Calculated properties

| Compound | Space group | Case | Functional | Remark | Result |
|---|---|---|---|---|---|
| α-SnO | P4/nmm | N on O's site | r²SCAN+rVV10 with HSE06 band edges + a hydrogenic model with r²SCAN's band mass | an unsure finite-size correction; this method missed its lab check | (−1/0) thermodynamic transition level above the valence band edge 0.11 eV; (−1/0) thermodynamic transition level below the conduction band edge 0.16 eV |
| nickel impurity at the Σ5 (210)[001] symmetric tilt boundary in fcc copper | - | 1.17 solute atoms/nm² | r²SCAN | this method missed its lab check; the solute's site lies off the boundary plane | segregation energy at the most favorable segregation site, referenced to the lowest-energy bulk Cu site (negative means segregation is favorable) 0.00 eV |
| tetragonal (P42/nmc) Hf0.5Zr0.5O2 with Al on 6.25% of the cation sites, Ga on 6.25% of the cation sites and compensating vacancies on 3.12% of the O sites | - | stress-free, one quasi-random Hf14Zr14Al2Ga2O62 cell | GGA-PBEsol | the same calculation in r2SCAN+rVV10 missed its lab check; the polar phase is strongly distorted; the tetragonal cell is distorted, and is tetragonal only on average | energy relative to the polar orthorhombic Pca2_1 phase -29.6 meV per formula unit |
| substitutional F at the O site in a-InGaZnO with In:Ga:Zn = 1:1:4 | - | site: O, original bonds: Zn 1.94/1.99/2.01/2.02 Å, Fermi level: CBM, reference states: ½F2 and ½O2 | r²SCAN | a learned potential made the glass; not checked against measurements; one site in one model; may include the glass's own relaxation | formation energy of the defect in the +1 charge state -0.98 eV |
| a-Al2O3 with an OH site density of 7.2 sites/nm² | - | reaction C4H12NOSi* + H2 → C4H13NOSi + H* at a full inhibitor layer of bis(dimethylamino)dimethylsilane (bound by SiMe2(NMe2)2 + H* → SiC4H12N* + C2H7N; 1.8 per nm²), 1.11 nm² supercell | rev-vdW-DF2//r²SCAN+rVV10 | r2SCAN+rVV10 missed its lab check on layers' densities and losses; one patch of a glass that a learned potential made; the slab has a lower form | energy change of reaction from isolated reactants to adsorbed products 1.80 eV; reaction energy from the separated reactants to the separated products 2.23 eV; byproduct desorption energy, E_des 0.43 eV |
| amorphous indium-zinc oxide (1:2 In:Zn) | - | O atom (bonded to 4 Zn; 3.45 Å from the defect) at interstitial H (charge -1; as H on metal; nearest metals Zn at 1.7 Å, Zn at 1.8 Å, In at 2.1 Å, Zn at 3.1 Å and Zn at 3.7 Å) | r²SCAN | such values missed their lab check; a learned potential made the glass; usually not the lowest form at this charge | C_Q(¹⁷O) 2.65 MHz; η (EFG) 0.10 |
| amorphous In-Ga-Zn oxide (In:Ga:Zn = 4:2:3) | - | Ga atom (bonded to 4 O and 1 H; to 4 O without the defect; 1.87 Å from the defect) at an O vacancy holding two H (charge 0; as two H on metals; the missing O was bonded to 3 In and 1 Zn; nearest metals Zn at 2.1 Å, In at 2.2 Å, In at 2.3 Å, In at 2.5 Å and Zn at 3.1 Å) | r²SCAN | not checked against measurements; a learned potential made the glass; with the core hole its sign may differ | initial-state chemical shift of the Ga 1s binding energy from its mean in the defect-free film 0.15 eV; initial-state Ga 1s core-level binding energy shift relative to the same atom in the defect-free structure 0.15 eV |
| surface reaction WBr5* + Zn* ⟶ WBr4* + ZnBr* on the W(110) slab | - | - | harmonic transition-state theory on rev-vdW-DF2 | this method missed its lab check on barriers; only an estimate, as no saddle converged | log10 of the forward rate constant in s⁻¹ at 200 °C, per site at unit coverages 9.5; log10 of the forward rate constant in s⁻¹ at 300 °C, per site at unit coverages 10.1; log10 of the forward rate constant in s⁻¹ at 400 °C, per site at unit coverages 10.4; log10 of the backward rate constant in site⁻¹ s⁻¹ at 300 °C and unit coverages 4.4 |
| gaseous SiHFI | - | name: fluoroiodosilyl radical | binary-encounter-Bethe (BEB) theory on Hartree-Fock orbitals with an ωB97M-V threshold | not checked against measurements | 10 eV total electron ionisation (EI) cross-section 0.180 Å²; 12 eV total electron ionisation (EI) cross-section 0.834 Å²; 15 eV total electron ionisation (EI) cross-section 2.30 Å²; 20 eV total electron ionisation (EI) cross-section 4.39 Å²; 30 eV total electron ionisation (EI) cross-section 7.13 Å²; 50 eV total electron ionisation (EI) cross-section 8.94 Å² |
| TaN | No. 189 | bound F–vacancy pair, with the vacancy on the N site,, F neighboring 5 Ta, incl. N vacancy formation, μ_F from F2(g), μ_N from pure N | PBEsol on rescaled r²SCAN geometries | not checked against measurements | E_sol (no ZPE) 2.58 eV; dissolution energy with r2SCAN zero-point correction 2.60 eV |
| H_i point defect near the interface of a-Al2O3 on a-InGa3Zn2O8 | - | z = 0.6 Å into a-InGa3Zn2O8 (z = 0 at interface 1), nearest bonded atoms 1 O at q = +1 and 1 Zn at q = -1 | HSE | one site in one model; one charge is only metastable; the glass itself may hold the carrier; this method missed its lab check | E_t − E_v (+1/-1), a-InGa3Zn2O8 3.54 eV; depth of the (+1/-1) defect level below the conduction band edge of amorphous InGa3Zn2O8 -0.68 eV; E_t − E_v (+1/-1), a-Al2O3 3.28 eV; depth of the (+1/-1) defect level below the conduction band edge of amorphous Al2O3 2.15 eV |
| gas-phase cleavage of the parent ion HCOCl⁺ into the fragment ion CHCl⁺ and atomic O | - | - | ωB97M-V//ωB97X-D3(BJ) | not checked against measurements | reaction energy for dissociation at 0 K 5.55 eV |